Simulation summary

At the LAK on r2SCAN geometries level, an O atom (bonded to 1 In and 2 Zn; 1.57 Å from the defect) at interstitial H (charge +1; as a hydroxyl; nearest metals Zn at 2.3 Å, Zn at 2.3 Å, Zn at 2.6 Å, Zn at 2.6 Å and In at 2.8 Å) in amorphous InGaZnO4 (remark: such values missed their lab check; a learned potential made the glass) shows a ¹⁷O quadrupolar coupling constant C_Q of 4.13 MHz.